Calculated properties

## InP:Sn (F-43m, N_Sn = 6.1×10²⁰ cm⁻³, 3.12% of P sites), non-SOC calculation, ordered array of charge-neutral dopants, undoped r2SCAN+rVV10 cell parameters
TASK on r2SCAN geometries results
remark: not checked against measurements; its carriers are neither clearly free nor bound; the valence band edge is ill-defined
calculated mean in-gap impurity-band position ⟨EIB⟩ − E_VBM (majority spin): 0.10 eV
calculated in-gap impurity band minimum above the VBM (majority spin): -0.03 eV
calculated height of the majority-spin in-gap dopant band top above the VB edge: 0.28 eV
majority-spin in-gap impurity band (IB) filling factor: 94 %
in-gap IB weight on Sn (majority spin, ↑): 22 %
total projected weight on Sn's neighbors of the in-gap impurity states in the majority spin channel: 17 %

## α-Ga2O3 (R-3c) with Mo on 1.56% of the Ga sites (6.5×10²⁰ cm⁻³), periodic array of neutral dopants, at the undoped r2SCAN lattice, no spin-orbit coupling
r²SCAN results
remark: not checked against measurements
calculated mean in-gap impurity-band position ⟨EIB⟩ − E_VBM (majority spin): 2.75 eV
calculated in-gap impurity band minimum above the VBM (majority spin): 2.71 eV
calculated height of the majority-spin in-gap dopant band top above the VB edge: 2.83 eV
majority-spin in-gap impurity band (IB) filling factor: 100 %
in-gap IB weight on Mo (majority spin, ↑): 79 %
total projected weight on Mo's neighbors of the in-gap impurity states in the majority spin channel: 13 %

## ZnO (P63mc) with Mn on 6.25% of the Zn sites (2.6×10²¹ cm⁻³), periodic array of neutral dopants, at the undoped r2SCAN lattice, no spin-orbit coupling
TASK on r2SCAN geometries results
remark: not checked against measurements; the valence band edge is ill-defined
calculated mean in-gap impurity-band position ⟨EIB⟩ − E_VBM (majority spin): 0.65 eV
calculated in-gap impurity band minimum above the VBM (majority spin): 0.32 eV
calculated height of the majority-spin in-gap dopant band top above the VB edge: 0.94 eV
majority-spin in-gap impurity band (IB) filling factor: 100 %
in-gap IB weight on Mn (majority spin, ↑): 62 %
total projected weight on Mn's neighbors of the in-gap impurity states in the majority spin channel: 27 %

## S-doped AlN (P63mc, 1.39% of N sites substituted, 6.7×10²⁰ cm⁻³), neutral-dopant supercell, cell held at the pristine r2SCAN lattice, mirror-only site symmetry, spin-orbit coupling omitted
TASK on r2SCAN geometries results
remark: not checked against measurements
calculated mean in-gap impurity-band position ⟨EIB⟩ − E_VBM (majority spin): 4.41 eV
calculated in-gap impurity band minimum above the VBM (majority spin): 4.33 eV
calculated height of the majority-spin in-gap dopant band top above the VB edge: 4.44 eV
majority-spin in-gap impurity band (IB) filling factor: 100 %
in-gap IB weight on S (majority spin, ↑): 0.0 %
total projected weight on S's neighbors of the in-gap impurity states in the majority spin channel: 22 %